Calculated properties

Within DFT (r2SCAN), W2MnFe3 [R-3m] is found to have a ΔH<sub>f</sub> of 0.1 eV/atom. Within r2SCAN+rVV10, C<sub>15</sub>H<sub>14</sub>O<sub>2</sub>S [P-1, triclinic] is found to have a m<sub>h</sub>* (4° from a) of 3.1 m0, a hole effective mass at 4° from the normal to the ac plane of 22 m0 and an effective mass of holes at 3° to the c-axis of 41 m0. Within DFT (r2SCAN), NbNiPt14 [P4/mmm] is found to have a closest Ni–Pt contact distance of 2.73 angstrom, a shortest Pt–Pt bond length of 2.73 angstrom and a closest Nb–Pt contact distance of 2.74 angstrom. K<sub>3</sub>Pm<sub>3</sub>ThSe<sub>8</sub> [R-3m, rhombohedral] was studied in r2SCAN+rVV10, where its conduction-band density-of-states effective mass equals 0.66 m0, its effective DOS N<sub>c</sub> (T = 300 K) equals 1.3e+19 cm⁻³, its gap to the next-higher conduction band equals 0.12 eV, its effective mass (holes) equals 1.0 m0, its valence-band density-of-states effective mass equals 2.1 m0 and its valence band effective density of states N<sub>v</sub> at 300 K equals 7.4e+19 cm⁻³. Within r2SCAN+U, V6O11F [Pm] is found to have a conduction-band density-of-states effective mass of 2.2 m0, an effective DOS N<sub>c</sub> (T = 300 K) of 8.1e+19 cm⁻³, a spacing of the two lowest conduction bands in the spin channel of the CBM of 0.01 eV, a separation between the spin-up and spin-down conduction band minima of 1.02 eV, an effective mass (holes) of 1.3 m0 and a valence-band density-of-states effective mass of 0.92 m0. RbLiMoCl<sub>6</sub> [C2, monoclinic] was studied in r2SCAN+U+rVV10, where its spin splitting between the valence band edges equals 0.72 eV and its opposite-spin conduction band edge above the CBM equals 1.18 eV. Na2CaUS4 [I-4m2] was studied in DFT (r2SCAN), where its unsigned on-site spin magnetic moment (U, w/ SOC) equals 1.82 Bohr magnetons. Within r2SCAN+U+rVV10, NaMnInCl<sub>4</sub> [P2<sub>1</sub>/m, monoclinic] is found to have a ΔH<sub>f</sub> of -1.5 eV/atom. MoNi<sub>2</sub>Si<sub>3</sub> [Pmc2<sub>1</sub>, orthorhombic] was studied in DFT (r2SCAN), where its ε″ (interband, 3 eV) equals 16 and its ε″ (interband, 5 eV) equals 14. Zr<sub>6</sub>RuIn [R-3, rhombohedral] was studied in DFT (r2SCAN), where its width of the hyperbolic region equals 0.00 eV and its average interband ε₂ between 800 and 2500 nm equals 49. Cs<sub>2</sub>KRuF<sub>6</sub> [Fm-3m, cubic] was studied in DFT (r2SCAN), where its electric field gradient V<sub>zz</sub> at Cs equals 1.54 ×10²¹ V/m², its asymmetry parameter of the electric field gradient at Cs equals 0.00, its abs(C<sub>Q</sub>) for Cs equals 0.127 MHz, its highest zero-field quadrupole resonance frequency of the Cs nuclei equals 0.027 MHz, its electric field gradient V<sub>zz</sub> at K equals -0.43 ×10²¹ V/m² and its asymmetry parameter of the electric field gradient at K equals 0.00. CsRhF<sub>5</sub> [Imma, orthorhombic] was studied in r2SCAN shifted to the HSE06 gap, where its static index of refraction (electronic only) equals 1.64, its high-frequency dielectric constant ε<sub>∞</sub> equals 2.71, its refractive index at 589 nm equals 1.69, its long-wavelength birefringence equals 0.007, its birefringence (λ = 589 nm) equals 0.039 and its threshold energy for direct absorption of 1 per micrometer equals 3.35 eV.